Q: What does DFT (LDA) give for strontium carbonate (SrCO<sub>3</sub>) in R3m, rhombohedral (uniaxially strained by +0.75% along [0001])?
A: The energy relative to the unstrained cell is 0.004 meV/atom and the uniaxial stress, positive in tension is 0.309 GPa.

Q: What does SOGGA give for ordered InP<sub>0.75</sub>Sb<sub>0.25</sub> in Amm2, orthorhombic ((100) in-plane biaxial strain of +1.5%)?
A: The energy relative to the unstrained cell is 4.359 meV/atom and the mean in-plane stress, positive in tension is 1.700 GPa.